Calculated properties

## Hf-Zr-Ga compound Hf₂Zr₃Ga (P4/mmm)
DFT-r2SCAN results
ρ0λ along c: 18.01 10⁻¹⁶ Ω m²

## In₃GaP₃As (Cm), (001) biaxial strain, ε = -1.2%
DFT-HSE06 results
calculated band gap Eg: 1.17 eV

## Ga₅Al₃Sb₂As₆ (Amm2)
DFT-PBEsol results
max. Γ phonon freq. (computed cell): 361.7 1/cm
formation energy referenced to the Amm2 phases of Ga₅Al₃Sb₈ and Ga₅Al₃As₈: 14.56 meV per atom

## hafnium titanium nitride (Hf₂TiN) (Immm)
DFT-r2SCAN results
lowest ω_opt(Γ) (< 0 if imaginary): 130.1 1/cm

## gold gallium selenide (AuGaSe₂) (R-3m)
DFT-HSE06 results
density: 7.396 g/cm^3
average nearest-neighbor distance: 2.456 Å
unit-cell parameter a: 3.825 Å
length of lattice vector c: 22.57 Å
mean bond length between the Ga site and its 6 nearest neighbours: 2.589 Å

## Sr-Ni-Au-Cd compound SrNiAuCd (R3m), at the lattice parameters of SrNiAuZn
DFT-r2SCAN results
calculated band gap Eg: 0.00 eV

## CaBi2O6 (P-31m)
RS-DDH results
calculated band gap Eg: 2.98 eV

## W-Mo compound WMo₂ (P-1), (010) biaxial strain, ε = -3%
HISS results
mean atomic volume: 15.0 Å³/atom

## NbPt₂S₃Se₃ (P3m1)
vdW-DF results
mean atomic volume: 22.7 Å³/atom

## Mg-Sc-Pd compound MgSc₂Pd₃ (P4/mmm)
DFT-HSE06 results
lowest ω_opt(Γ) (< 0 if imaginary): 81.66 1/cm

## Sr₂ScO₃Cl (P4/nmm)
DFT-HSE06 results
calculated band gap Eg: 5.48 eV

## LaY3In4S12 (Pm)
DFT-r2SCAN results
formation energy from the elements: -1.58 eV per atom

## Li₂SnGeSe₂S₂ (Cm)
SevenNet-l3i5 (machine-learned potential) results
Debye temperature derived from elastic moduli: 198.3 K

## CaZr2Ru2 (I4/mmm)
DFT-PBEsol results
c33: 166.3 GPa
c44: 8.94 GPa
Hill-averaged Poisson ratio: 0.412
polycrystalline longitudinal sound velocity: 4.580 km s⁻¹
vt (polycrystal): 1.773 km s⁻¹
Debye temperature derived from elastic moduli: 215.5 K

## barium magnesium copper phosphide (BaMgCu₂P₂) (P-3m1), (11-20) biaxial strain, ε = -1%
HSE12s results
mean atomic volume: 18.6 Å³/atom

## lead tin mercury telluride (Pb₂Sn₃HgTe₆) (Cm)
DFT-PBEsol results
formation energy from the elements: -0.27 eV per atom

## MgGeO3 (Pmma)
rev-vdW-DF2 results
remark: doubtful
lowest ω_opt(Γ) (< 0 if imaginary): -62.41 1/cm

## Zn₂Cd₃SSe₄ (Imm2), (001) biaxial strain, ε = -0.75%
M06 results
remark: doubtful: the k-mesh, or the interpolation on it, may be too coarse
calculated smallest direct gap: 2.253 eV

## CsK3H3Br (Pmmm)
PET-MAD-S 1.6 (machine-learned potential) results
K0: 13 GPa

## In₄GaP₄As (I-4m2)
PET-OMat-S (machine-learned potential) results
formation energy from the elements: -0.25 eV per atom

## MgGeP2O8 (C2/m)
DFT-r2SCAN results
mean bond length between the Ge site and its 6 nearest neighbours: 1.890 Å

## magnesium titanium oxide (MgTi₂O₄) (Fd-3m), -1% [001] uniaxial strain
PBEsol+DMFT results
largest long-lived d-shell local moment in the paramagnetic state: 0.401 μ_B
largest instantaneous d-shell magnetic moment: 1.349 μ_B
quasi-particle mass in units of the bare band mass: 1.732

## francium sodium gallium fluoride (Fr₂NaGaF₆) (Fm-3m)
DFT-PBEsol results
static dielectric constant ε0: 8.2

## TiRhGa (P63/mmc)
PET-OMAD-S (machine-learned potential) results
formation energy from the elements: -0.73 eV per atom